Computed values

Formula, Symmetry, Case, Method, Remark, top zone-centre optical mode [cm-1]
Pd2MgCa2, "Immm, no. 71", +1.6% biaxial strain parallel to (001), PET-OMAD-S (machine-learned potential), without LO-TO splitting, 267
Sn3STe2, "Cm, no. 8", -, DFT (PBEsol), without LO-TO splitting, 181
Pb5SnS2Te4, Pm, -2.4% biaxial strain in the (100) plane, r2SCAN meta-GGA, without LO-TO splitting, 183
CdCaGe, "P4/nmm, no. 129", using the CaMgGe cell parameters, HSEsol, without LO-TO splitting, 191
AgMoFr2I6, "Fm-3m, no. 225", -, r2SCAN meta-GGA, without LO-TO splitting, 167
ordered Ta0.75Nb0.25W, "P4/mmm, no. 123", -, DFT (PBEsol), without LO-TO splitting, 245
Cu2Sn3Al, "Fmm2, no. 42", [010] axis strained uniaxially by -1.2%, MACE-MPA-0 (machine-learned potential), without LO-TO splitting, 146
In2Ti4CO, "P-3m1, no. 164", -, PET-OMat-S (machine-learned potential), without LO-TO splitting, 629
AlGa5PAs5, "P3m1, no. 156", -, r2SCAN meta-GGA, without LO-TO splitting, 382
CoRuTa, "P6_3/mmc, no. 194", [0001] axis strained uniaxially by -3%, DFT (PBEsol), without LO-TO splitting, 302
IrPt, "Pmmn, no. 59", -, DFT (PBEsol), without LO-TO splitting, 200
YCu3P, P4mm, -, DFT (PBEsol), without LO-TO splitting, 347
TiW2Si2C5, "R3m, no. 160", [0001] axis strained uniaxially by +1%, r2SCAN meta-GGA, without LO-TO splitting, 761
BiCdSbF8, "Cm, no. 8", using the MgBiSbF8 cell parameters, rVV10, without LO-TO splitting, 536
CuZr2As4, "P-4m2, no. 115", -, r2SCAN meta-GGA, without LO-TO splitting, 229
Cs2TiF4Cl2, C2/m, at 3 GPa, DFT-LDA, without LO-TO splitting, 604
ordered In0.2Ga0.8N, "I-4m2, no. 119", -, r2SCAN meta-GGA, without LO-TO splitting, 696
Sn2CdBeSbAs3, "Cm, no. 8", -1.2% biaxial strain parallel to (001), SevenNet-0 (machine-learned potential), without LO-TO splitting, 431
ordered Mg0.25Cd0.75Te, "P3m1, no. 156", -, DFT (PBEsol), without LO-TO splitting, 256
ordered Ge0.5Si5.5C, "R3m, no. 160", [0001] axis strained uniaxially by -0.8%, r2SCAN meta-GGA, without LO-TO splitting, 747
Cu3Ta4, "P6/mmm, no. 191", -, PET-MAD-S 1.6 (machine-learned potential), without LO-TO splitting, 304
NiAs-type CuSn, "P6_3/mmc, no. 194", "+1.5% shear, axes [0001] and [11-20]", DFT (PBEsol), without LO-TO splitting, 236
Ni5Pt, "P-6m2, no. 187", -, r2SCAN meta-GGA, doubtful: the result may have an error that comes from the set-up or the analysis; without LO-TO splitting, 265
XA-type AlFeMn2, -, using the Mn2FeGa cell parameters, HSE06 hybrid DFT, doubtful; without LO-TO splitting, 274